Computed values

Task: estimate the HSE06 + spin-orbit coupling result for electron carriers in AuCdRbS2 [Pcca].
Answer: thermoelectric power at 900 K and a carrier density of 1e+18 cm⁻³ -592 uV/K, thermoelectric power at 900 K and a carrier density of 1e+19 cm⁻³ -395 uV/K, thermoelectric power at 900 K and a carrier density of 1e+20 cm⁻³ -209 uV/K and thermoelectric power at 900 K and a carrier density of 1e+21 cm⁻³ -74 uV/K

Q: What does r²SCAN + spin-orbit coupling give for valence-band holes in CaGe3S4 [Cmcm] (remark: The undoped crystal's own electrons and holes change the coefficient by 10 μV/K or more up to 10¹⁸ per cm³ at 900 K, and the second set's often at heavier doping and lower temperature too. Those values hang on the gap, and on giving electrons and holes the same relaxation time. r2SCAN usually makes a gap too narrow. HSE06 gives these bands a gap of 1.10 eV)?
A: The maximum PF/τ at 300 K with a Seebeck coefficient of at least 100 μV/K in magnitude is 2.4 ×10¹⁰ W/(m K² s) and the maximum PF/τ at 600 K with a Seebeck coefficient of at least 100 μV/K in magnitude is 6.0 ×10¹⁰ W/(m K² s).

Task: estimate the DFT (r2SCAN) result for Cu2GaAlSe2S2 [C2].
Answer: frequency of the highest phonon mode 441 cm⁻¹, maximum ω_LO(Γ) 440 cm⁻¹, mean phonon frequency 201 cm⁻¹, Debye temperature from the first moment of the phonon density of states 386 K, largest phonon band gap 22 cm⁻¹ and zero-point energy (ZPE) 37.5 meV/atom

Task: estimate the r²SCAN+U result for VSnCaF6 [P-31c] (remark: has imaginary modes).
Answer: softest phonon mode frequency (negative if unstable) -63 cm⁻¹, frequency of the highest phonon mode 474 cm⁻¹ and maximum ω_LO(Γ) 474 cm⁻¹

Q: What does DFT (r2SCAN) give for Li12Na3CsGe4O16 [I4/m]?
A: The Cs RMS displacement per axis at 298 K is 0.100 Å, the Na RMS displacement per axis at 298 K is 0.154 Å, the Li RMS displacement per axis at 298 K is 0.113 Å, the Ge RMS displacement per axis at 298 K is 0.074 Å and the O RMS displacement per axis at 298 K is 0.100 Å.

Q: What does HSE06 + spin-orbit coupling give for electron carriers in Ta2Sr4O9 [P6_3/m]?
A: The thermoelectric power at 300 K and a carrier density of 1e+18 cm⁻³ is -469 uV/K, the thermoelectric power at 300 K and a carrier density of 1e+19 cm⁻³ is -274 uV/K, the thermoelectric power at 300 K and a carrier density of 1e+20 cm⁻³ is -106 uV/K and the thermoelectric power at 300 K and a carrier density of 1e+21 cm⁻³ is -26 uV/K.

Task: estimate the r²SCAN + spin-orbit coupling result for electron carriers in Sn2GeF8 [C2/m].
Answer: maximum PF/τ at 300 K 27 ×10¹⁰ W/(m K² s), maximum PF/τ at 600 K 55 ×10¹⁰ W/(m K² s) and maximum PF/τ at 900 K 70 ×10¹⁰ W/(m K² s)

Q: What does r²SCAN + spin-orbit coupling give for electron carriers in Al5O3N3 [Pmm2]?
A: The maximum PF/τ at 600 K with a Seebeck coefficient of at least 100 μV/K in magnitude is 17 ×10¹⁰ W/(m K² s) and the maximum PF/τ at 900 K with a Seebeck coefficient of at least 100 μV/K in magnitude is 36 ×10¹⁰ W/(m K² s).

Q: What does r²SCAN+rVV10 and r²SCAN give for GaCdSbSe [R3m] (remark: signs depend on the cell's orientation)?
A: The e15 is -0.01 C/m², the e22 is -0.02 C/m², the e31 is -0.02 C/m² and the e33 is -0.08 C/m².

Task: estimate the r²SCAN+rVV10 result for Sr2MnAs2 [Ibam].
Answer: shortest Mn–As distance 2.56 Å and shortest Sr–As distance 3.15 Å

Q: What does r²SCAN + spin-orbit coupling give for electrons in BaYAuSe3 [Cmcm]?
A: The maximum PF/τ at 300 K is 6.4 ×10¹⁰ W/(m K² s), the maximum PF/τ at 600 K is 18 ×10¹⁰ W/(m K² s) and the maximum PF/τ at 900 K is 31 ×10¹⁰ W/(m K² s).

Q: What does r²SCAN + spin-orbit coupling give for Al5C3N [P6_3/mmc]?
A: The ratio of electrical conductivity to relaxation time at 900 K without doping is 0.00017 ×10¹⁸ per Ω m s.